DFT results

Q: What does DFT-HSE06 give for H_i close to the Si(110)–SiO2 boundary (0.2 Å into the Si from interface 1, bonded to 1 Si at charge +1, bonded to 1 Si at charge -1, Fermi level at the VBM of Si, against H2 molecules) (remark: one site in one model; its depth differs with its charge; not checked against measurements)?
A: The formation energy of the defect with charge q = -1 is 2.26 eV.

Task: estimate the r2SCAN+rVV10//rev-vdW-DF2 result for CHCHCHC adsorbed on Al/Sc-terminated Al3Sc(111) (remark: the same calculation in rev-vdW-DF2 missed its lab check).
Answer: formation energy relative to CH4(g) and H2(g) 4.84 eV

Q: What does DD-PBE0 give for F on O's site in amorphous In-Ga-Zn oxide (In:Ga:Zn = 1:3:6) (at an O site originally bonded to Zn at 1.93 Å, Zn at 1.98 Å, Zn at 2.00 Å, Zn at 2.11 Å, Fermi level at the conduction band minimum, against ½F2 and ½O2) (remark: a learned potential made the glass; not checked against measurements; one site in one model)?
A: The formation energy at charge +1 is -0.18 eV and the formation energy at charge -1 is 0.11 eV.

Q: What does HSE06+D3(BJ) give for an O vacancy near the interface of amorphous HfO2 on monolayer WSe2 (2.0 Å into the amorphous HfO2 from interface 2, at a site bonded to 3 Hf, Fermi level at the VBM of monolayer WSe2, against O2 molecules) (remark: one site in one model; a lower structure may be missing; not checked against measurements)?
A: The formation energy of the defect with charge q = +2 is 2.70 eV.

Task: estimate the RPBE//rev-vdW-DF2 result for CHNH2 on Hf/N-terminated HfN(100) (remark: the same calculation in rev-vdW-DF2 missed its lab check).
Answer: energy of formation from CH4(g), NH3(g) and H2(g) 2.33 eV

Task: estimate the rev-vdW-DF2 result for CH3CNCH3* on the Si-terminated RhSi(011) surface (MnP structure type, axes b < a < c) (remark: this method missed its lab check).
Answer: energy of formation from CH4(g), NH3(g) and H2(g) 2.17 eV

Task: estimate the optB88-vdW//rev-vdW-DF2 result for TaNI3 adsorbed on N-terminated ε-TaN(10-11) (remark: the same calculation in rev-vdW-DF2 missed its lab check; some starts fell apart, so it may be short-lived).
Answer: energy of formation from Ta(s), HI(g), NH3(g) and H2(g) -7.83 eV

Q: What does DFT-r2SCAN give for O interstitial in amorphous In-Ga-Zn-O (In:Ga:Zn = 2:1:1) (at a site where it rests at charge 0 as a peroxide ion, with O bonded to In at 2.25 Å, In at 2.30 Å, In at 2.63 Å, and O bonded to In at 2.18 Å, In at 2.29 Å, In at 2.30 Å, Fermi level at the conduction band minimum, against ½O2) (remark: a learned potential made the glass; not checked against measurements, and a related check on crystals missed; one site in one model; includes a lasting rearrangement of the glass)?
A: The formation energy at charge 0 is 0.79 eV and the formation energy at charge -2 is -0.89 eV.

Q: What does r2SCAN+rVV10//rev-vdW-DF2 give for SiH2SiH2 adsorbed on the TiSi2 (131) facet terminated by silicon and titanium (C54 structure, a axis shortest, c axis longest) (remark: the same calculation in rev-vdW-DF2 missed its lab check; some starts fell apart, so it may be short-lived)?
A: The formation energy relative to SiH4(g) and H2(g) is -1.70 eV.

Q: What does DFT-r2SCAN give for an interstitial N2 molecule in amorphous In-Ga-Zn oxide (In:Ga:Zn = 1:4:1) (at a site beside a void where it rests at charge 0 as an N2 molecule, with N bonded to no metal, and N bonded to no metal, Fermi level at the conduction band minimum, against N2 gas) (remark: a learned potential made the glass; not checked against measurements; without dispersion; one site in one model)?
A: The formation energy at charge 0 is 1.23 eV.

Task: estimate the HISS result for V_O in a-In-Ga-Zn-O (In:Ga:Zn = 2:1:2) (mean over sites, Fermi level at the conduction band minimum, against ½O2) (remark: a learned potential made the glass; not checked against measurements; some of its traps are shallow in r2SCAN, and may ionise in a larger cell).
Answer: formation energy at charge 0 3.90 eV

Q: What does optB88-vdW//rev-vdW-DF2 give for CH3N(CH)CH2_ads on copper (111) (remark: the same calculation in rev-vdW-DF2 missed its lab check)?
A: The energy of formation from CH4(g), NH3(g) and H2(g) is 4.13 eV.

Q: What does DFT-r2SCAN give for interstitial O in amorphous In-Ga-Zn oxide (In:Ga:Zn = 1:2:1) (at a site where it rests at charge 0 as a peroxide ion, with O bonded to Zn at 2.00 Å, Zn at 2.03 Å, Zn at 2.14 Å, and O bonded to Ga at 2.03 Å, Fermi level at the conduction band minimum, against ½O2) (remark: a learned potential made the glass; not checked against measurements, and a related check on crystals missed; a single hole may be bound too weakly; one site in one model)?
A: The formation energy at charge -1 is 0.39 eV.

Q: What does HISS give for O_i defect in amorphous In-Zn oxide, cation ratio In:Zn = 1:3 (at a site where it rests at charge 0 as a peroxide ion, with O bonded to Zn at 1.98 Å, In at 2.18 Å, and O bonded to Zn at 1.94 Å, Zn at 2.08 Å, In at 2.27 Å, Fermi level at the conduction band minimum, against ½O2) (remark: a learned potential made the glass; not checked against measurements, and a related check on crystals missed; one site in one model)?
A: The formation energy at charge -2 is -1.38 eV.

Q: What does DFT-HSE06 give for F on O's site in amorphous InGaZnO4 of low density (5.24 g/cm³) (at an O site originally bonded to Ga at 1.81 Å, Ga at 1.86 Å, Zn at 2.00 Å, Fermi level at the conduction band minimum, against ½F2 and ½O2) (remark: a learned potential made the glass; not checked against measurements; one site in one model)?
A: The formation energy at charge +1 is -1.01 eV and the formation energy at charge -1 is 0.13 eV.

Q: What does RPBE//rev-vdW-DF2 give for the Mo(NH2)(PF3)2 adsorbate on the mixed molybdenum/nitrogen termination of beta-Mo2N(001) (remark: the same calculation in rev-vdW-DF2 missed its lab check; some starts fell apart, so it may be short-lived)?
A: The formation energy w.r.t. Mo(s) + HF(g) + PH3(g) + NH3(g) + H2(g) is -2.80 eV.